Computed values

## Rb2HfBrI5 in I4mm, on the lattice of Cs2HfBrI5
DFT-PBEsol results
computed smallest direct gap: 2.006 eV

## Cu2HgBrCl2I in P1
GFN1-xTB (tight binding) results
transverse speed of sound in a polycrystal: 1.282 km/s
elastic Debye temperature: 139.9 K

## LuAlTa2O8 in P2/m
PET-OMAD-S (machine-learned potential) results
shear modulus (Hill average): 61.95 GPa
Young's modulus (Hill average): 166.3 GPa
Poisson's ratio (Hill average): 0.342
longitudinal speed of sound in a polycrystal: 5.579 km/s
transverse speed of sound in a polycrystal: 2.732 km/s
elastic Debye temperature: 404.3 K

## InAlP2 in I-42d, -1.5% biaxial strain in the (001) plane
DFT-r2SCAN results
energy relative to the unstrained cell: 3.790 meV/atom
mean in-plane stress, positive in tension: -1.795 GPa

## Ba2CuAu in P63/mmc
vdW-DF3-opt1 results
density of states within about 0.2 eV of the Fermi level: 0.656 states/eV per atom

## TiMo in Amm2
EAM (force field) results
volume: 16.6 Å³/atom

## CaAl2C2 in P-3m1
DFT (LDA) results
mean electron mass: 0.38 m_e

## Sc2NiAl in P4/mmm
DFT-HSE06 results
remark: without LO-TO splitting
top optical phonon: 283 cm-1

## V5Pb in Cmmm
DFT-r2SCAN results
lowest optical phonon at the zone centre (negative if imaginary): 115.5 cm⁻¹

## TaVGa in Imma
rVV10 results
density of states within about 0.2 eV of the Fermi level: 0.739 states/eV per atom

## VRuGe in P-6m2
DFT-PBEsol results
resistivity times mean free path, ρλ (mean over directions): 8.726 10⁻¹⁶ Ω m²
resistivity times mean free path, ρλ (in the basal plane): 11.47 10⁻¹⁶ Ω m²
resistivity times mean free path, ρλ (along c): 5.901 10⁻¹⁶ Ω m²
Poisson's ratio (Hill average): 0.357
longitudinal speed of sound in a polycrystal: 5.915 km/s
transverse speed of sound in a polycrystal: 2.790 km/s

## LuCo2B2 in Fddd
HSE12s results
computed band gap: 0.00 eV

## Sn2PtS3Se3 in P3m1
HISS results
computed band gap: 1.12 eV

## wurtzite SiGe
PET-MAD-S 1.6 (machine-learned potential) results
lowest optical phonon at the zone centre (negative if imaginary): 81.09 cm⁻¹

## TaZr2S5Se in P3m1, on the lattice of TaMo2S5Se
BEEF-vdW results
computed band gap: 0.00 eV

## Pb5SSe3Te in R3m
DFT-PBEsol results
computed band gap: 0.27 eV